DFT results

With r2SCAN meta-GGA, we obtain for La2O6SnSr (R3) an average Bader charge of Sr of 1.58 e, an average Bader charge of La of 2.13 e, an average Bader charge of Sn of 2.51 e and an average Bader charge of O of -1.39 e.
Calculations on BaBi2In (P4/nmm) with r2SCAN+rVV10 yield an average Bader charge of Ba of 1.24 e, an average Bader charge of In of 0.05 e and an average Bader charge of Bi of -0.64 e.
Calculations on FeLiO4Pt (Imma) with r2SCAN+U yield an average Bader charge of Li of 0.91 e, an average Bader charge of Fe of 1.91 e, an average Bader charge of Pt of 1.57 e and an average Bader charge of O of -1.10 e.
Calculations on Cs2H6MnRh (P-3m1) with r2SCAN meta-GGA yield an average Bader charge of Cs of 0.76 e, an average Bader charge of Mn of 1.04 e, an average Bader charge of Rh of 0.06 e and an average Bader charge of H of -0.44 e.